| Crystal | Symmetry | System | Method | Remark | Result |
|---|---|---|---|---|---|
| Ru$_3$Ir$_2$Cu$_2$Al$_3$ | P$\bar{1}$ | - | PBEsol | - | density of states N(E) averaged over approximately E$_F$ ± 0.4 eV 0.889 states/eV per atom |
| Ag$_3$InGa$_2$Se$_6$ | C2/m | - | SG4 | - | density of states N(E) averaged over approximately E$_F$ ± 0.4 eV 0.343 states/eV per atom; mixing enthalpy with respect to R$\bar{3}$m AgInSe$_2$ and R$\bar{3}$m AgGaSe$_2$ 5.778 meV atom⁻¹ |
| Mo2SnSe6 | Cm | - | r2SCAN+rVV10 | - | density of states N(E) averaged over approximately E$_F$ ± 0.4 eV 0.280 states/eV per atom |
| ZrNb$_3$Al$_2$C$_2$ | P3m1 | substitutional B on the C site ($\mathrm{B_{C}}$) (next to 3 Nb and 3 Zr), 1 of 8 replaced | HSE06 | - | density of states N(E) averaged over approximately E$_F$ ± 0.4 eV 0.284 states/eV per atom |
| HfAuAg | I4mm | neutral Au vacancy, 27-atom cell | r2SCAN | - | density of states N(E) averaged over approximately E$_F$ ± 0.4 eV 0.468 states/eV per atom |
| BaTiBi$_3$ | P6$_3$/mmc | substitutional Rb on the Ba site ($\mathrm{Rb_{Ba}}$), 1 of 6 replaced | BLYP | - | density of states N(E) averaged over approximately E$_F$ ± 0.4 eV 0.656 states/eV per atom |
| Mo$_3$SnS$_7$Te | P3m1 | substitutional Sb on the Mo site ($\mathrm{Sb_{Mo}}$) (site 1 of 3), x_Sb = 8.33% | LDA | - | density of states N(E) averaged over approximately E$_F$ ± 0.4 eV 0.155 states/eV per atom |
| CaIrGaSn | Cmc2$_1$ | substitutional Bi on the Sn site ($\mathrm{Bi_{Sn}}$), 1 of 8 replaced | HSE06 | - | density of states N(E) averaged over approximately E$_F$ ± 0.4 eV 0.353 states/eV per atom |
| LiCdTi$_2$Al$_2$Ga$_2$ | Fmm2 | - | r2SCAN | - | density of states N(E) averaged over approximately E$_F$ ± 0.4 eV 0.360 states/eV per atom; mixing enthalpy with respect to Pmm2 CdTiAlGa and Pmm2 LiTiAlGa 2.765 meV atom⁻¹ |
| Sc2CuAl | P4/mmm | neutral Cu vacancy, 32-atom cell | HSE06 | - | density of states N(E) averaged over approximately E$_F$ ± 0.4 eV 0.531 states/eV per atom |
| Sc2TiSnN | P4/mmm | - | r2SCAN+D3(BJ) | - | density of states N(E) averaged over approximately E$_F$ ± 0.4 eV 0.771 states/eV per atom |
| V$_2$MoMn | Fm$\bar{3}$m | - | r2SCAN-L | - | density of states N(E) averaged over approximately E$_F$ ± 0.4 eV 0.667 states/eV per atom |
| AlGa3N2PSb | Imm2 | - | HSE06 | - | density of states N(E) averaged over approximately E$_F$ ± 0.4 eV 0.104 states/eV per atom |
| CaCu2Sb2O4Se2 | P-1 | As substituting for Se, 1 in 8 | HSE06+D3(BJ) | doubtful: this method may have relaxed the cell to another structure than the given one | density of states N(E) averaged over approximately E$_F$ ± 0.4 eV 0.223 states/eV per atom |
| La$_2$RhAgBi$_4$ | P$\bar{4}$m2 | neutral La on the Ag site ($\mathrm{La_{Ag}}$), 32-site supercell | r2SCAN | - | density of states N(E) averaged over approximately E$_F$ ± 0.4 eV 0.576 states/eV per atom |
| TaWSe$_3$Te | Imm2 | neutral W vacancy ($\mathrm{V_{W}}$), 24-site supercell | SG4 | - | density of states N(E) averaged over approximately E$_F$ ± 0.4 eV 0.513 states/eV per atom |